Calculated properties

| Crystal | Symmetry | Theory | Result |
|---|---|---|---|
| In3Ga2AlAs6 | P3m1 | PET-MAD-S 1.6 (machine-learned potential) | E_form -0.40 eV/atom |
| AgHg2GaS4 | Pmn21 | B3LYP | computed VBM–CBM gap 1.58 eV |
| Cs2AgCrF6 | P-3m1 | DFT-r2SCAN | largest atomic spin magnetic moment 2.870 μB |
| K2NiO2 | I4/mmm | PBE+U | frequency of the lowest Γ-point optical mode (negative values denote imaginary frequencies) 91.82 cm^-1 |